First-principles data

r2SCAN meta-GGA gives an O atom (bonded to 2 In and 1 Zn; to 2 In and 2 Zn without the defect; 2.75 Å from the defect) at an O vacancy holding one H (charge +1; as H on metal; the missing O was bonded to 1 In, 1 Ga and 2 Zn; nearest metals Ga at 1.9 Å, Zn at 2.3 Å, Zn at 2.4 Å, In at 2.5 Å and Zn at 3.2 Å) in amorphous-phase InGaZnO₄ (remark: not checked against measurements; a learned potential made the glass; without the cell's charged background, about 0.2 eV higher per unit of positive charge; with the core hole its sign may differ) a ΔEB(O 1s, initial state) with respect to the pristine-film O average of -0.48 eV and an O 1s BE shift (initial state only, same atom, defective minus pristine) of -0.13 eV.
r2SCAN meta-GGA predicts that an O atom (bonded to 1 In and 2 Zn; 3.63 Å from the defect) at an O vacancy holding one H (charge +1; as H on metal; the missing O was bonded to 2 In, 1 Ga and 1 Zn; nearest metals In at 1.8 Å, Zn at 2.2 Å, Ga at 2.2 Å, In at 2.5 Å and Zn at 3.4 Å) in amorphous In-Ga-Zn oxide (In:Ga:Zn = 1:3:6) (remark: not checked against measurements; a learned potential made the glass; includes a lasting rearrangement of the glass; without the cell's charged background, about 0.2 eV higher per unit of positive charge; with the core hole its sign may differ) has a ΔEB(O 1s, initial state) with respect to the pristine-film O average of -0.50 eV and an O 1s BE shift (initial state only, same atom, defective minus pristine) of -0.06 eV.
r2SCAN meta-GGA gives an O atom (bonded to 3 In and 1 Zn; 3.14 Å from the defect) at an O vacancy (charge 0; the missing O was bonded to 4 In; nearest metals In at 2.0 Å, In at 2.0 Å, In at 2.5 Å, In at 3.0 Å and Zn at 3.4 Å) in amorphous oxide with a metal composition of In:Ga:Zn = 10:1:1 (remark: not checked against measurements; a learned potential made the glass; it may ionize in a larger cell; with the core hole its sign may differ) a ΔEB(O 1s, initial state) with respect to the pristine-film O average of 0.47 eV and an O 1s BE shift (initial state only, same atom, defective minus pristine) of -0.06 eV.
r2SCAN meta-GGA gives an O atom (bonded to 1 In and 2 Ga; 3.24 Å from the defect) at interstitial H (charge -1; as a hydroxyl; nearest metals Ga at 2.6 Å, In at 2.6 Å, Ga at 2.6 Å, In at 2.7 Å and Ga at 3.1 Å) in amorphous In-Ga-Zn oxide (In:Ga:Zn = 2:2:1) (remark: not checked against measurements; a learned potential made the glass; it may ionize in a larger cell; metals trap two of the electrons, and in HSE06 such forms are almost never as stable as charge +1; without the cell's charged background, about 0.2 eV higher per unit of positive charge; with the core hole its sign may differ) a ΔEB(O 1s, initial state) with respect to the pristine-film O average of 0.63 eV and an O 1s BE shift (initial state only, same atom, defective minus pristine) of 0.10 eV.
r2SCAN meta-GGA gives an O atom (bonded to 1 In and 2 Zn; 1.86 Å from the defect) at interstitial H (charge -1; as a hydroxyl; nearest metals Zn at 2.4 Å, Zn at 2.4 Å, Zn at 2.6 Å, In at 2.6 Å and In at 2.7 Å) in amorphous oxide with a metal composition of In:Ga:Zn = 3:1:2 (remark: not checked against measurements; a learned potential made the glass; it may ionize in a larger cell; metals trap two of the electrons, and in HSE06 such forms are almost never as stable as charge +1; without the cell's charged background, about 0.2 eV higher per unit of positive charge; with the core hole its sign may differ) a ΔEB(O 1s, initial state) with respect to the pristine-film O average of -0.29 eV and an O 1s BE shift (initial state only, same atom, defective minus pristine) of 0.05 eV.
r2SCAN meta-GGA gives an O atom (bonded to 2 In and 2 Zn; 3.09 Å from the defect) at an O vacancy (charge +2; the missing O was bonded to 3 In and 2 Zn; nearest metals In at 2.5 Å, In at 2.5 Å, Zn at 2.5 Å, In at 2.6 Å and Zn at 2.7 Å) in amorphous indium zinc oxide with an atomic In:Zn ratio of 1:5 (remark: not checked against measurements; a learned potential made the glass; without the cell's charged background, about 0.2 eV higher per unit of positive charge; with the core hole its sign may differ) a ΔEB(O 1s, initial state) with respect to the pristine-film O average of 0.53 eV and an O 1s BE shift (initial state only, same atom, defective minus pristine) of 0.40 eV.
r2SCAN meta-GGA predicts that an O atom (bonded to 2 In and 2 Zn; 3.73 Å from the defect) at an O vacancy (charge +2; the missing O was bonded to 1 In and 3 Zn; nearest metals Zn at 1.8 Å, Zn at 2.4 Å, Zn at 2.5 Å, Zn at 2.9 Å and In at 3.2 Å) in amorphous oxide with a metal composition of In:Ga:Zn = 5:1:6 (remark: not checked against measurements; a learned potential made the glass; without the cell's charged background, about 0.2 eV higher per unit of positive charge; with the core hole its sign may differ) has a ΔEB(O 1s, initial state) with respect to the pristine-film O average of -0.21 eV and an O 1s BE shift (initial state only, same atom, defective minus pristine) of -0.17 eV.
r2SCAN meta-GGA predicts that an O atom (neighbours Zn at 1.95 Å (which has 4 O), Zn at 2.13 Å (4 O), In at 2.18 Å (5 O), In at 2.30 Å (6 O); 2.21 Å from the defect) at an O vacancy (charge +2; the missing O was bonded to 1 In and 4 Zn; nearest metals Zn at 2.0 Å, Zn at 2.0 Å, In at 2.3 Å, Zn at 2.8 Å and Zn at 2.9 Å) in amorphous indium zinc oxide with an atomic In:Zn ratio of 1:3 (remark: not checked against measurements; a learned potential made the glass; without the cell's charged background, about 0.2 eV higher per unit of positive charge; with the core hole its sign may differ) has a ΔEB(O 1s, initial state) with respect to the pristine-film O average of 0.35 eV and an O 1s BE shift (initial state only, same atom, defective minus pristine) of 1.09 eV.
r2SCAN meta-GGA gives an O atom (bonded to 4 Zn; 3.73 Å from the defect) at interstitial H (charge -1; as a hydroxyl; nearest metals Zn at 2.5 Å, Zn at 2.5 Å, Zn at 2.5 Å, Zn at 2.6 Å and Zn at 3.1 Å) in amorphous oxide with a metal composition of In:Ga:Zn = 1:1:4 (remark: not checked against measurements; a learned potential made the glass; metals trap two of the electrons, and in HSE06 such forms are almost never as stable as charge +1; without the cell's charged background, about 0.2 eV higher per unit of positive charge; with the core hole its sign may differ) a ΔEB(O 1s, initial state) with respect to the pristine-film O average of -0.42 eV and an O 1s BE shift (initial state only, same atom, defective minus pristine) of -0.09 eV.
r2SCAN meta-GGA gives an O atom (bonded to 3 Ga; 2.86 Å from the defect) at interstitial H (charge -1; as H on metal; nearest metals Ga at 1.6 Å, Ga at 2.1 Å, Ga at 3.0 Å, Ga at 3.1 Å and Zn at 3.3 Å) in amorphous gallium zinc oxide with an atomic Ga:Zn ratio of 5:1 (remark: not checked against measurements; a learned potential made the glass; usually not the lowest form at this charge; includes a lasting rearrangement of the glass; without the cell's charged background, about 0.2 eV higher per unit of positive charge; with the core hole its sign may differ) a ΔEB(O 1s, initial state) with respect to the pristine-film O average of 0.56 eV and an O 1s BE shift (initial state only, same atom, defective minus pristine) of -0.10 eV.
r2SCAN meta-GGA predicts that an O atom (bonded to 4 In; 3.49 Å from the defect) at an O vacancy (charge 0; the missing O was bonded to 4 In; nearest metals In at 1.8 Å, In at 2.2 Å, In at 2.3 Å, In at 2.4 Å and Ga at 3.6 Å) in amorphous In-Ga oxide (In:Ga = 3:1) (remark: not checked against measurements; a learned potential made the glass; with the core hole its sign may differ) has a ΔEB(O 1s, initial state) with respect to the pristine-film O average of -0.17 eV and an O 1s BE shift (initial state only, same atom, defective minus pristine) of -0.06 eV.
r2SCAN meta-GGA predicts that an O atom (bonded to 2 In and 2 Ga; 3.37 Å from the defect) at interstitial H (charge -1; as a hydroxyl; nearest metals Ga at 2.5 Å, In at 2.7 Å, Ga at 2.8 Å, In at 3.1 Å and Ga at 3.3 Å) in amorphous indium gallium oxide with an atomic In:Ga ratio of 1:1 (remark: not checked against measurements; a learned potential made the glass; it may ionize in a larger cell; metals trap two of the electrons, and in HSE06 such forms are almost never as stable as charge +1; includes a lasting rearrangement of the glass; without the cell's charged background, about 0.2 eV higher per unit of positive charge; with the core hole its sign may differ) has a ΔEB(O 1s, initial state) with respect to the pristine-film O average of 0.11 eV and an O 1s BE shift (initial state only, same atom, defective minus pristine) of 0.01 eV.
r2SCAN meta-GGA predicts that an O atom (bonded to 2 Ga and 2 Zn; 2.53 Å from the defect) at an O vacancy holding two H (charge 0; as two H on metals; the missing O was bonded to 2 Ga and 2 Zn; nearest metals Ga at 1.9 Å, Zn at 2.3 Å, Zn at 2.7 Å, Zn at 3.0 Å and Ga at 3.0 Å) in amorphous Ga-Zn oxide (Ga:Zn = 1:1) (remark: not checked against measurements; a learned potential made the glass; with the core hole its sign may differ) has a ΔEB(O 1s, initial state) with respect to the pristine-film O average of 0.30 eV and an O 1s BE shift (initial state only, same atom, defective minus pristine) of 0.19 eV.
r2SCAN meta-GGA predicts that an O atom (bonded to 1 In, 1 Ga and 1 Zn; 2.86 Å from the defect) at an O vacancy (charge 0; the missing O was bonded to 1 In, 1 Ga and 1 Zn; nearest metals Zn at 1.5 Å, Ga at 1.7 Å, In at 2.1 Å, Ga at 2.9 Å and Zn at 3.5 Å) in amorphous oxide with a metal composition of In:Ga:Zn = 2:1:1 (remark: not checked against measurements; a learned potential made the glass; with the core hole its sign may differ) has a ΔEB(O 1s, initial state) with respect to the pristine-film O average of -0.40 eV and an O 1s BE shift (initial state only, same atom, defective minus pristine) of 0.13 eV.
r2SCAN meta-GGA gives an O atom (bonded to 3 Ga; 3.09 Å from the defect) at interstitial H (charge +1; as a hydroxyl; nearest metals Ga at 2.3 Å, Zn at 2.4 Å, Ga at 3.3 Å, Zn at 3.3 Å and Zn at 3.4 Å) in amorphous oxide with a metal composition of In:Ga:Zn = 1:3:2 (remark: not checked against measurements; a learned potential made the glass; without the cell's charged background, about 0.2 eV higher per unit of positive charge; with the core hole its sign may differ) a ΔEB(O 1s, initial state) with respect to the pristine-film O average of 0.69 eV and an O 1s BE shift (initial state only, same atom, defective minus pristine) of 0.13 eV.
r2SCAN meta-GGA predicts that an O atom (bonded to 4 In; 3.28 Å from the defect) at an O vacancy (charge +2; the missing O was bonded to 3 In and 1 Zn; nearest metals In at 2.1 Å, Zn at 2.5 Å, In at 2.6 Å, In at 2.6 Å and In at 3.5 Å) in amorphous indium zinc oxide with an atomic In:Zn ratio of 1:1 (remark: not checked against measurements; a learned potential made the glass; includes a lasting rearrangement of the glass; without the cell's charged background, about 0.2 eV higher per unit of positive charge; with the core hole its sign may differ) has a ΔEB(O 1s, initial state) with respect to the pristine-film O average of 0.08 eV and an O 1s BE shift (initial state only, same atom, defective minus pristine) of -0.24 eV.
r2SCAN meta-GGA gives an O atom (bonded to 2 In and 2 Zn; 2.48 Å from the defect) at an O vacancy holding one H (charge +1; as H on metal; the missing O was bonded to 3 In and 1 Zn; nearest metals In at 2.1 Å, In at 2.3 Å, Zn at 2.4 Å, In at 2.7 Å and Zn at 3.1 Å) in amorphous oxide with a metal composition of In:Ga:Zn = 4:2:3 (remark: not checked against measurements; a learned potential made the glass; without the cell's charged background, about 0.2 eV higher per unit of positive charge; with the core hole its sign may differ) a ΔEB(O 1s, initial state) with respect to the pristine-film O average of -0.33 eV and an O 1s BE shift (initial state only, same atom, defective minus pristine) of 0.18 eV.
r2SCAN meta-GGA gives an O atom (bonded to 3 Ga; 3.37 Å from the defect) at interstitial H (charge +1; as a hydroxyl; nearest metals Ga at 2.4 Å, Ga at 2.5 Å, Ga at 2.6 Å, Ga at 2.7 Å and Ga at 3.2 Å) in amorphous-phase Ga₂O₃ (remark: not checked against measurements; a learned potential made the glass; without the cell's charged background, about 0.2 eV higher per unit of positive charge; with the core hole its sign may differ) a ΔEB(O 1s, initial state) with respect to the pristine-film O average of 0.40 eV and an O 1s BE shift (initial state only, same atom, defective minus pristine) of 0.13 eV.
r2SCAN meta-GGA predicts that an O atom (bonded to 2 In and 2 Zn; 3.79 Å from the defect) at interstitial H (charge -1; as a hydroxyl; nearest metals Zn at 2.4 Å, Zn at 2.5 Å, In at 2.7 Å, Zn at 2.8 Å and Zn at 3.3 Å) in amorphous oxide with a metal composition of In:Ga:Zn = 1:1:2 (remark: not checked against measurements; a learned potential made the glass; metals trap two of the electrons, and in HSE06 such forms are almost never as stable as charge +1; includes a lasting rearrangement of the glass; without the cell's charged background, about 0.2 eV higher per unit of positive charge; with the core hole its sign may differ) has a ΔEB(O 1s, initial state) with respect to the pristine-film O average of -0.45 eV and an O 1s BE shift (initial state only, same atom, defective minus pristine) of 0.12 eV.
r2SCAN meta-GGA gives an O atom (bonded to 2 In and 2 Ga; 3.12 Å from the defect) at an O vacancy holding one H (charge +1; as H on metal; the missing O was bonded to 2 In and 1 Ga; nearest metals Ga at 1.9 Å, In at 2.0 Å, In at 2.1 Å, Ga at 3.4 Å and In at 3.6 Å) in amorphous indium gallium oxide with an atomic In:Ga ratio of 2:1 (remark: not checked against measurements; a learned potential made the glass; without the cell's charged background, about 0.2 eV higher per unit of positive charge; with the core hole its sign may differ) a ΔEB(O 1s, initial state) with respect to the pristine-film O average of -0.45 eV and an O 1s BE shift (initial state only, same atom, defective minus pristine) of 0.06 eV.
r2SCAN meta-GGA gives an O atom (bonded to 2 In and 1 Ga; 3.75 Å from the defect) at interstitial H (charge -1; as a hydroxyl; nearest metals In at 2.4 Å, Zn at 2.5 Å, In at 2.5 Å, In at 2.8 Å and In at 2.9 Å) in amorphous In-Ga-Zn oxide (In:Ga:Zn = 4:1:1) (remark: not checked against measurements; a learned potential made the glass; metals trap two of the electrons, and in HSE06 such forms are almost never as stable as charge +1; includes a lasting rearrangement of the glass; without the cell's charged background, about 0.2 eV higher per unit of positive charge; with the core hole its sign may differ) a ΔEB(O 1s, initial state) with respect to the pristine-film O average of 0.00 eV and an O 1s BE shift (initial state only, same atom, defective minus pristine) of 0.04 eV.
r2SCAN meta-GGA predicts that an O atom (neighbours Ga at 1.83 Å (which has 4 O), Ga at 1.86 Å (3 O), Zn at 1.93 Å (4 O); 2.71 Å from the defect) at an O vacancy (charge 0; the missing O was bonded to 3 In and 1 Ga; nearest metals Ga at 1.8 Å, In at 2.0 Å, In at 2.4 Å, In at 2.5 Å and Ga at 3.5 Å) in amorphous oxide with a metal composition of In:Ga:Zn = 2:1:2 (remark: not checked against measurements; a learned potential made the glass; with the core hole its sign may differ) has a ΔEB(O 1s, initial state) with respect to the pristine-film O average of 0.42 eV and an O 1s BE shift (initial state only, same atom, defective minus pristine) of 0.53 eV.
r2SCAN meta-GGA gives an O atom (bonded to 4 In; 3.49 Å from the defect) at an O vacancy holding two H (charge 0; as two H on metals; the missing O was bonded to 2 In and 1 Zn; nearest metals In at 2.1 Å, In at 2.1 Å, Zn at 2.2 Å, In at 3.2 Å and Zn at 3.2 Å) in amorphous oxide with a metal composition of In:Ga:Zn = 5:1:3 (remark: not checked against measurements; a learned potential made the glass; with the core hole its sign may differ) a ΔEB(O 1s, initial state) with respect to the pristine-film O average of -0.09 eV and an O 1s BE shift (initial state only, same atom, defective minus pristine) of -0.49 eV.
r2SCAN meta-GGA gives an O atom (bonded to 2 In and 2 Zn; 3.05 Å from the defect) at an O vacancy holding two H (charge +2; as one H on metal and a hydroxyl; the missing O was bonded to 2 In and 2 Zn; nearest metals Zn at 1.9 Å, In at 2.0 Å, In at 2.3 Å, Zn at 3.0 Å and Zn at 3.5 Å) in amorphous indium zinc oxide with an atomic In:Zn ratio of 1:2 (remark: not checked against measurements; a learned potential made the glass; without the cell's charged background, about 0.2 eV higher per unit of positive charge; with the core hole its sign may differ) a ΔEB(O 1s, initial state) with respect to the pristine-film O average of 0.28 eV and an O 1s BE shift (initial state only, same atom, defective minus pristine) of 0.20 eV.